1. lead dichloride (PbCl2) (Fm-3m): DFT-r2SCAN mass per unit volume 5.37 g/cm³, formation energy ΔEcp relative to the most competing phases 19 meV/atom, crystal binding energy relative to isolated atoms 3.18 eV/atom; vs experiment: PbCl2 (Pnma): cohesive energy 797.8 kJ/mol, or 2.756 eV per atom (298.15 K, atomisation enthalpy at 298 K); PbCl2 (cotunnite (Pnmb), Pnma): density 5.906 g/cm³ (299 K, X-ray diffraction)
2. VTiN2 (R-3m), spin polarisation off: DFT-r2SCAN mass per unit volume 5.83 g/cm³, crystal binding energy relative to isolated atoms 6.29 eV/atom, N(EF) 0.539 per eV per atom
3. PtSi51 (P1): DFT-r2SCAN mass per unit volume 2.58 g/cm³, formation energy ΔEcp relative to the most competing phases 33 meV/atom, crystal binding energy relative to isolated atoms 4.68 eV/atom, N(EF) 0.02 per eV per atom
4. pyrochlore lutetium stannate: DFT-r2SCAN mass per unit volume 8.50 g/cm³, formation energy ΔEcp relative to the most competing phases -18 meV/atom, crystal binding energy relative to isolated atoms 5.98 eV/atom
5. Mo2SrN3 (P-6m2): r2SCAN+rVV10 mass per unit volume 7.74 g/cm³, formation energy ΔEcp relative to the most competing phases 233 meV/atom, crystal binding energy relative to isolated atoms 5.36 eV/atom, N(EF) 0.35 per eV per atom
6. Ru2LaSiN (Cmcm): DFT-PBEsol mass per unit volume 8.30 g/cm³, N(EF) 0.45 per eV per atom
7. tantalum iridium tetratelluride (TaIrTe4) (Pmn2_1): optB86b-vdW mass per unit volume 9.29 g/cm³, N(EF) 0.17 per eV per atom
8. MoBS3 (P-3m1): r2SCAN+rVV10 mass per unit volume 4.02 g/cm³, crystal binding energy relative to isolated atoms 5.08 eV/atom
9. radium oxide (RaO) (P6_3/mmc): DFT-r2SCAN mass per unit volume 8.86 g/cm³, crystal binding energy relative to isolated atoms 4.68 eV/atom
10. YRhTe (F-43m): r2SCAN+rVV10 mass per unit volume 7.81 g/cm³, formation energy ΔEcp relative to the most competing phases -51 meV/atom, crystal binding energy relative to isolated atoms 5.47 eV/atom
11. CsGaCl4 (Pnma): DFT-r2SCAN mass per unit volume 2.87 g/cm³, formation energy ΔEcp relative to the most competing phases -92 meV/atom, crystal binding energy relative to isolated atoms 3.24 eV/atom
12. Y2Si3O3N4 (P-42_1m): DFT-r2SCAN mass per unit volume 4.30 g/cm³, formation energy ΔEcp relative to the most competing phases 26 meV/atom, crystal binding energy relative to isolated atoms 6.50 eV/atom
13. Sr2LuSbO6 (C2/m): DFT-r2SCAN mass per unit volume 6.86 g/cm³, formation energy ΔEcp relative to the most competing phases -79 meV/atom, crystal binding energy relative to isolated atoms 5.70 eV/atom; vs experiment: Sr2LuSbO6 (cubic, Fm-3m): density 6.9 g/cm³
14. Pb2Sb2O7 (Ima2): DFT-r2SCAN mass per unit volume 8.24 g/cm³, formation energy ΔEcp relative to the most competing phases 3 meV/atom, crystal binding energy relative to isolated atoms 4.29 eV/atom
15. Rh2CsP2 (I4/mmm): r2SCAN+rVV10 mass per unit volume 6.09 g/cm³, formation energy ΔEcp relative to the most competing phases -110 meV/atom, crystal binding energy relative to isolated atoms 4.77 eV/atom, N(EF) 0.26 per eV per atom
16. PtNiGe (P-62m): DFT-r2SCAN mass per unit volume 13.35 g/cm³, formation energy ΔEcp relative to the most competing phases 29 meV/atom, crystal binding energy relative to isolated atoms 5.08 eV/atom, N(EF) 0.25 per eV per atom